According to r2SCAN+rVV10, Mo(C6H6)2 adsorbed on a full inhibitor layer of acetic acid (bound by AcOH + OH* → C2H3O2* + H2O; 5.4 per nm²), less one molecule per cell, on a-Al2O3 with a surface OH coverage of 7.2 per nm² (simulation cell cross-section 1.11 nm²) (remark: one patch of a glass that a learned potential made; the reference layer relaxed to a lower form; the slab has a lower form) has a shortest distance from the molecule's H to an inhibitor's O of 2.31 Å, a h(Mo) of the precursor above the uppermost heavy atom of the unperturbed layer of 0.2 Å and a net Bader charge on the adsorbed molecule of 0.05 e.

At the r2SCAN+rVV10 level, bis(cyclopentadienyl)dimethylhafnium adsorbed on a full inhibitor layer of butylphosphonic acid (bound by BuPO3H2 + OH* → PC4H10O3* + H2O; 3.4 per nm²), less one molecule per cell, on a-SiO2 with a surface OH coverage of 4.1 per nm² (simulation cell cross-section 1.45 nm²) (remark: one patch of a glass that a learned potential made; the slab has a lower form) shows a shortest distance from the molecule's H to an inhibitor's O of 2.43 Å, a h(Hf) of the precursor above the uppermost heavy atom of the unperturbed layer of -0.3 Å and a net Bader charge on the adsorbed molecule of 0.01 e.

According to r2SCAN+rVV10, dichlorobis(cyclopentadienyl)hafnium adsorbed on a full inhibitor layer of acetylacetone (enol) (bound by Hacac + NH2* → C5H7O2* + NH3; 3.4 per nm²) on a-Si3N4 with an areal density of 4.3 per nm² for NH2 and 4.3 per nm² for NH (simulation cell cross-section 1.16 nm²) (remark: one patch of a glass that a learned potential made; the slab has a lower form) has a shortest distance from the molecule's H to an inhibitor's O of 2.27 Å, a h(Hf) of the precursor above the uppermost heavy atom of the unperturbed layer of 2.4 Å and a net Bader charge on the adsorbed molecule of 0.01 e.

At the r2SCAN+rVV10 level, (cyclopentadienyl)tris(dimethylamido)hafnium adsorbed on a full inhibitor layer of methanesulfonic acid (bound by MeSO3H → CH3SO3* + ½ H2; 6.1 per nm²), less one molecule per cell, on bare (110) face of tungsten (simulation cell cross-section 1.48 nm²) shows a shortest distance from the molecule's H to an inhibitor's O of 2.30 Å, a h(Hf) of the precursor above the uppermost heavy atom of the unperturbed layer of 3.5 Å and a net Bader charge on the adsorbed molecule of 0.03 e.

According to r2SCAN+rVV10, dichlorobis(cyclopentadienyl)hafnium adsorbed on a full inhibitor layer of acetylacetone (enol) (bound by Hacac → C5H7O2* + ½ H2; 2.5 per nm²) on bare (0001) face of ruthenium (simulation cell cross-section 1.57 nm²) has a shortest distance from the molecule's H to an inhibitor's O of 2.25 Å, a h(Hf) of the precursor above the uppermost heavy atom of the unperturbed layer of 0.4 Å and a net Bader charge on the adsorbed molecule of -0.01 e.